Within r2SCAN, Li2CaCeS4 (P2/m) is found to have an electron density of states mass of 39 m_e, an effective density of conduction states at 300 K of 6.1e+21 per cm³, a distance to the next conduction band of 0.00 eV, a hole mass of 1.7 m_e, a hole density of states mass of 4.8 m_e and an effective density of valence states at 300 K of 2.7e+20 per cm³.

monoclinic NiO6Se2 (P21/c) was studied in r²SCAN+U, where its electron density of states mass equals 3.8 m_e, its effective density of conduction states at 300 K equals 1.9e+20 per cm³, its distance to the next conduction band equals 0.00 eV, its hole mass equals 2.9 m_e, its hole density of states mass equals 4.7 m_e and its effective density of valence states at 300 K equals 2.5e+20 per cm³.

tetragonal ordered Rb0.5K0.5NaS (P4mm) was studied in r²SCAN+rVV10, where its electron density of states mass equals 0.31 m_e, its effective density of conduction states at 300 K equals 4.4e+18 per cm³, its distance to the next conduction band equals 1.20 eV, its hole mass equals 2.4 m_e, its hole density of states mass equals 4.5 m_e and its effective density of valence states at 300 K equals 2.4e+20 per cm³.

rhombohedral BiRbS2 (R-3m) was studied in r²SCAN+rVV10, where its electron density of states mass equals 0.40 m_e, its effective density of conduction states at 300 K equals 6.5e+18 per cm³, its distance to the next conduction band equals 1.37 eV, its hole mass equals 1.4 m_e, its hole density of states mass equals 9.8 m_e and its effective density of valence states at 300 K equals 7.7e+20 per cm³.

Within r2SCAN, monoclinic Ca2LiN3Si (P21/c) is found to have an electron density of states mass of 3.2 m_e, an effective density of conduction states at 300 K of 1.4e+20 per cm³, a distance to the next conduction band of 0.14 eV, a hole mass of 4.6 m_e, a hole density of states mass of 9.3 m_e and an effective density of valence states at 300 K of 7.1e+20 per cm³.

monoclinic LaNa3Te6Y2 (C2/m) was studied in r²SCAN+rVV10, where its electron density of states mass equals 1.3 m_e, its effective density of conduction states at 300 K equals 3.7e+19 per cm³, its distance to the next conduction band equals 0.23 eV, its hole mass equals 0.69 m_e, its hole density of states mass equals 1.2 m_e and its effective density of valence states at 300 K equals 3.4e+19 per cm³.

Cs2SnSe2S (C2/m) was studied in r²SCAN+rVV10, where its electron density of states mass equals 0.49 m_e, its effective density of conduction states at 300 K equals 8.6e+18 per cm³, its distance to the next conduction band equals 0.26 eV, its hole mass equals 2.1 m_e, its hole density of states mass equals 3.1 m_e and its effective density of valence states at 300 K equals 1.3e+20 per cm³.

Within r²SCAN+U, Li2Mn3SbO8 (C2/m) is found to have an electron density of states mass of 0.80 m_e, an effective density of conduction states at 300 K of 1.8e+19 per cm³, a distance to the next conduction band of its spin of 2.00 eV, a distance to the conduction bottom of the other spin of 0.27 eV, a hole mass of 2.2 m_e and a hole density of states mass of 2.2 m_e.